DFT results

diamond cubic silicon in Fd-3m, substitutional Pt impurity paired with a substitutional Te impurity (Pt_Si–Te_Si), μ_tot(q = +2) = 0 μB, μ_tot(q = +1) = 1 μB
functional: DFT (r2SCAN)
remark: such values missed their lab check
E_rel (q = +2, from the q = +1 geometry): 0.11 eV
Huang-Rhys parameter for charge state +2, from the relaxed geometry of charge state +1: 6.5
ħΩ (charge +2, +2/+1 configuration coordinate): 17 meV
E_rel (q = +1, from the q = +2 geometry): 0.09 eV
Huang-Rhys parameter for charge state +1, from the relaxed geometry of charge state +2: 5.2
ħΩ (charge +1, +2/+1 configuration coordinate): 17 meV

HZO in Pc, N interstitial (N_i), M_tot = 1 μ_B at q = +4, M_tot = 0 μ_B at q = +3, metastable state at q = +4
functional: hybrid DFT (HSE06)
remark: one charge is never the lowest (negative U); from an extrapolated curve; such values missed their lab check
E_rel (q = +4, from the q = +3 geometry): 1.09 eV
Huang-Rhys parameter for charge state +4, from the relaxed geometry of charge state +3: 35